Ca3MgC8 (Immm) by PBEsol (remark: doubtful: the cell and its end members may not have kept one structure) -> MgC2–CaC2 mixing energy (P42/mnm endmembers as reference) 30.17 meV/atom